First-principles data

Task: estimate the DFT (r2SCAN) result for tetragonal Sn4In5Mg [P4/mmm, no. 123] (remark: elastically unstable).
Answer: mass density 6.79 g cm⁻³